{"compound": "KRuO3", "space_group": "R-3c", "method": "r2SCAN+rVV10", "magnetic moment [μB per atom]": 0.00}
{"compound": "calcite-type VBO₃", "space_group": "R3̄c", "method": "PBE", "lead of parallel spins over the best other order [meV per magnetic atom]": 37}
{"compound": "CeB₂S", "space_group": "P4/mmm", "method": "PBE", "bulk modulus [GPa]": 69}
{"compound": "CaLaFeO₄", "space_group": "Aem2", "method": "r2SCAN+U", "formation energy [eV per atom]": -2.92}
{"compound": "CsPbIO₆", "space_group": "P312", "method": "r2SCAN+rVV10", "bulk modulus [GPa]": 49}
{"compound": "HgVO₃", "space_group": "Pnma", "method": "r2SCAN+U", "largest atomic moment [μB]": 0.80, "magnetisation [T]": 0.00, "lead of parallel spins over the best other order [meV per magnetic atom]": -8}
{"compound": "LuPdZn", "space_group": "P6̄2m", "method": "PBE", "volume [Å³ per atom]": 19.1}
{"compound": "KAg₂NbS₄", "space_group": "Ama2", "method": "HSEsol", "theoretical least direct gap [eV]": 2.79, "density [g/cm³]": 3.59}
{"compound": "MnFeO₃", "space_group": "P1̄", "method": "r2SCAN+U", "spin polarisation of a current along its best direction [%]": 0.0, "largest altermagnetic splitting [eV]": 0.00, "mean altermagnetic splitting [eV]": 0.000}
{"compound": "RbLi6IrO6", "space_group": "R-3m", "method": "r²SCAN", "formation energy [eV per atom]": -1.74}
{"compound": "BaTe2", "space_group": "I4/mmm", "method": "PBE", "formation energy [eV per atom]": -1.12}
{"compound": "tetragonal ZrO₂", "method": "DD-r2SCANH with spin-orbit coupling", "theoretical band gap [eV]": 6.39, "experiment": "band gap = 5.8 eV (tetragonal)"}